Calculated properties

r2SCAN+SOC predicts that an Y_Sn center in L12 Ni3Sn (No. 221) (1 in 8) has a substitution energy E_sub of 0.0 eV.
r2SCAN+rVV10 gives a neutral Li_i center in Pb5CdS3Se3 (No. 25) (24-atom cell, from the pure elements) (remark: doubtful: it includes the strain energy of another functional's geometry) an E_form of -0.2 eV.
TPSS gives a neutral S vacancy (next to 3 Hf) in a sheet of Hf2TiS4Se2 (27-atom cell, from the pure elements) (remark: doubtful: it includes the strain energy of another functional's geometry) an E_form of 2.9 eV.
HSE06 predicts that a 2D slab of calcium manganese bromide Ca2MnBr6 (No. 12) (2 layers) (remark: doubtful) has a hole conductivity effective mass (directional harmonic mean) of 0.931 m_e.
PBEsol gives the (11-20) surface of LaPdAs (P63/mmc) (8.7 Å film) an ionization energy of 3.6 eV.
r2SCAN+rVV10 gives the calcium magnesium ruthenium oxide Ca2MgRuO6 (No. 12) a D(E) averaged from about 0.4 eV below to about 0.4 eV above E_F of 0.287 states/eV per atom, a spin polarization near the Fermi level of 98.43 % and a maximum local spin moment of 1.224 μ_B.
PBEsol gives a neutral V_Mg center (site 3 of 3) in ordered MgIn0.8Ga0.2 (No. 123) (40-atom cell, from the pure elements) an E_form of 0.7 eV.
r2SCAN+D3(BJ)+SOC predicts that intermetallic V3Mo (No. 225) has a D(E) averaged from about 0.4 eV below to about 0.4 eV above E_F of 1.333 states/eV per atom.
LDA predicts that NaZnHgGaO4 (I-4) has a hole conductivity effective mass (directional harmonic mean) of 0.481 m_e and an energy relative to the composition-weighted average of NaHg2GaO4 and NaZn2GaO4 in their I-42m forms of -16.64 meV atom⁻¹.
GAM predicts that Si substituting for In in CuAu-ordered CuInS2 (P-4m2) (1 in 8) (remark: doubtful: it includes the strain energy of another functional's geometry) has a substitution energy E_sub of 1.1 eV.
HISS predicts that YbNi2AsP (No. 42) has a D(E) averaged from about 0.4 eV below to about 0.4 eV above E_F of 0.313 states/eV per atom and an energy relative to the composition-weighted average of YbNi2P2 and YbNi2As2 in their I4/mmm forms of 11.35 meV atom⁻¹.
PBEsol gives the (110) surface of SnPo (F-43m) (7.6 Å film) an electron affinity of 4.1 eV.